DFT results

According to PBEsol, tetragonal SrLa₂S₂F₄ (I4/mmm, no. 139) (remark: without LO-TO splitting) has an ω_max(Γ) of 377 1/cm.
According to PET-MAD-S 1.6 (machine-learned potential), tetragonal LiKAl₂S₄ (I-4, no. 82) (remark: without LO-TO splitting) has an ω_max(Γ) of 450 1/cm.